First-principles data

Task: estimate the MACE-MPA-0 (machine-learned potential) result for Co2PdPt5 in I4/mmm, no. 139 (+2.4% [001] uniaxial strain, lateral dimensions fixed) (remark: without LO-TO splitting).
Answer: highest phonon wavenumber at q = 0 (without LO–TO splitting) 210 cm⁻¹

Task: estimate the MACE-MPA-0 (machine-learned potential) result for BaTa2As2O11 in R-3m, no. 166.
Answer: C44 37.69 GPa, polycrystalline Poisson's ratio ν (Hill average) 0.261, longitudinal wave velocity of the polycrystalline aggregate 4.906 km/s, polycrystalline shear wave velocity 2.790 km/s and Debye temperature derived from elastic moduli 364.3 K

Q: What does r²SCAN give for PdNi2Ga in P4/mmm, no. 123?
A: The V/N is 12 Å^3/atom.

Task: estimate the PET-MAD-S 1.6 (machine-learned potential) result for NaK2Br3 in I4/mmm, no. 139.
Answer: ΔHf -2.0 eV/atom